NiIn6Bi2 (space group P-62m), (10-10) surface, 20.6 Å film; DFT-HSE06; electron work function 4.14 eV
As4B2In3P(100) (space group Imm2, No. 44), d_slab = 5.7 Å; r2SCAN+SOC; electron work function 4.76 eV
MoPt3 (space group P4/mmm, No. 123), Re_{Mo}, 1 in every 9 substituted; DFT-r2SCAN (remark: doubtful); substitution energy E_sub 0.43 eV
Ni3Pt2Y (space group P6/mmm, No. 191), Ni_{Pt} (q = 0), 36-atom simulation cell; DFT-PBEsol; average displacement of first-nearest-neighbor atoms away from the defect site -0.050 Å; maximum change in position of a host atom 0.051 Å
Ag2ClBr (space group I-42d), (110) surface, 6.4 Å film; DFT-HSE06; E_vac − E_CBM 4.14 eV
Ag5InSr (space group I-4m2, No. 119); SevenNet-0 (machine-learned potential); bulk modulus B 61 GPa
Co2Cu5Pt (space group Cmmm, No. 65), Pt_{Co} (q = 0) (next to 2 Co, 8 Cu and 2 Pt), 32-atom host supercell, chemical potentials taken from the elemental phases; DFT-HSE06 (remark: doubtful: it includes the strain energy of another functional's geometry); ΔEf -0.08 eV
Rh3Ta2(010) (space group Fdd2, No. 43), d_slab = 13.1 Å; DFT-PBEsol; D(E) averaged from about 0.2 eV below to about 0.2 eV above EF 0.910 states/eV per atom